First-principles data

According to r2SCAN meta-GGA, Ba2NiIrIn4 in Amm2 has an ε1 at 633 nm of -4.1 and an ε″(633 nm) of 13. At the r2SCAN meta-GGA level, LaAgAu in P-6m2 shows a La 5d partial density of states at the Fermi level per eV per La atom of 1.26, a La 4f partial density of states at the Fermi level per eV per La atom of 0.16, an Ag 4d partial density of states at the Fermi level per eV per Ag atom of 0.037 and an Au 5d partial density of states at the Fermi level per eV per Au atom of 0.058.